Computed values

| formula | space group | case | method | result |
|---|---|---|---|---|
| Ca$_{3}$LaSn$_{12}$ | P4/mmm, No. 123 | neutral N interstitial, 32-atom supercell | optB88-vdW | DOS within ~0.4 eV of E$_{F}$ 0.458 states/eV per atom |
| Cr$_{2}$Hf$_{2}$N$_{6}$NbTa | C2, No. 5 | - | MS1 | DOS within ~0.4 eV of E$_{F}$ 0.375 states/eV per atom; spin polarization near the Fermi level 10.30 %; max. atomic spin moment m$_{s}$ 2.639 μB |
| FeO$_{6}$Sn$_{2}$Zn | R3, No. 146 | neutral vacant O site (site 1 of 2), 40-atom supercell | HSE | DOS within ~0.4 eV of E$_{F}$ 0.001 states/eV per atom; M$_{tot}$ per cell 16 μB; max. atomic spin moment m$_{s}$ 3.544 μB |
| InNiY | P31m, No. 157 | Hf substituting for Y, site fraction 1/9 | rev-vdW-DF2 | DOS within ~0.4 eV of E$_{F}$ 0.692 states/eV per atom |